Computed values

1. interstitial H near the Al2O3/In-terminated InP(001) interface, 1.5 Å into the InP from interface 2, the lower cation-terminated (001) face of InP against Al2O3, bonded to 1 P at charge +1, bonded to 2 In at charge -1: TASK (remark: one site in one model; shallow levels aren't counted) preferred charge state in the p-type limit (Fermi level at the InP VBM) 1 e, stable charge state for the Fermi level at the InP conduction band minimum -1 e